DFT results

r2SCAN gives orthorhombic NiSbS (nickel antimony sulfide) (space group Pmn21) an average partial charge on nickel by Bader partitioning of 0.20 e, an average partial charge on antimony by Bader partitioning of 0.56 e and an average partial charge on sulfur by Bader partitioning of -0.77 e.
r2SCAN predicts that tetragonal La12YAl3 (space group P4/mmm) has an average Bader volume of La of 31.2 Å^3, an average Bader volume of Y of 32.5 Å^3 and an average Bader volume of Al of 36.7 Å^3.